Calculated properties

## orthorhombic TaMoSn2S8 in No. 25, (010) plane strained biaxially by +1%, remaining dimensions unchanged
r²SCAN+D3(BJ) results
average nearest-neighbor distance: 2.478 angstrom
shortest Ta nearest-neighbour distance: 2.469 angstrom
longest Ta–neighbour distance in the first coordination sphere: 2.481 angstrom

## tetragonal Co2Ni3Si10 in No. 139, (001) plane strained biaxially by -4.5%, remaining dimensions unchanged
DFT-PBEsol results
average nearest-neighbor distance: 2.225 angstrom
shortest Co nearest-neighbour distance: 2.206 angstrom
longest Co–neighbour distance in the first coordination sphere: 2.254 angstrom

## monoclinic GaAl in No. 12, (001) plane strained biaxially by +3%, remaining dimensions unchanged
DFT (r2SCAN) results
average nearest-neighbor distance: 2.824 angstrom
shortest Al nearest-neighbour distance: 2.824 angstrom
longest Al–neighbour distance in the first coordination sphere: 3.082 angstrom

## monoclinic InGaO3 in No. 8, under uniaxial strain of +3% in the [001] direction, other dimensions fixed
DFT-PBEsol results
average nearest-neighbor distance: 1.970 angstrom
shortest Ga nearest-neighbour distance: 1.876 angstrom
longest Ga–neighbour distance in the first coordination sphere: 2.115 angstrom

## orthorhombic Fe4CoNi in No. 38, +0.75% shear deformation between [010] and [100]
DFT-PBE results
average nearest-neighbor distance: 2.454 angstrom
shortest Co nearest-neighbour distance: 2.447 angstrom
longest Co–neighbour distance in the first coordination sphere: 2.901 angstrom

## lead selenide (PbSe), 2D sheet, biaxially strained in plane by -1%
DFT-PBEsol results
average nearest-neighbor distance: 2.795 angstrom
vertical height h between the lowest and highest atoms: 2.826 angstrom
shortest Pb nearest-neighbour distance: 2.795 angstrom
longest Pb–neighbour distance in the first coordination sphere: 3.026 angstrom

## monoclinic W3MoGe2Si6 in No. 12, (100) plane strained biaxially by -3%, remaining dimensions unchanged
DFT (r2SCAN) results
average nearest-neighbor distance: 2.552 angstrom
shortest Si nearest-neighbour distance: 2.535 angstrom
longest Si–neighbour distance in the first coordination sphere: 2.639 angstrom

## tetragonal InGa3Sb2P6 in No. 115, fixed InGa3Al2P6 cell
DFT-PBEsol results
average nearest-neighbor distance: 2.338 angstrom
mean bond length between the Sb site and its 4 nearest neighbours: 2.557 angstrom